First-principles data

(1̄11) facet of monoclinic HfO₂ bearing 2.3 terminal and 2.3 bridging hydroxyl (OH) groups per square nanometer, reaction MoO2Cl2 → MoO2Cl* + Cl* at a full inhibitor layer of (dimethylamino)trimethylsilane (bound by SiMe3(NMe2) + H* → SiC3H9* + C2H7N; 3.1 per nm²), 1.31 nm² surface unit cell by ωB97M-V//r2SCAN+rVV10 (remark: not checked against measurements; in the adsorbed product the ligand only bridges to the surface) -> adsorbed-product state energy with respect to the isolated reactants -0.92 eV
clean TiN(100), reaction Y(MeCp)3 → C18H20Y* + H* (by C-H scission, on the surface's metal atoms; Y(MeCp)3 = tris(methylcyclopentadienyl)yttrium), 1.16 nm² surface unit cell by optB88-vdW//r2SCAN+rVV10 (remark: not checked against measurements) -> adsorbed-product state energy with respect to the isolated reactants -1.23 eV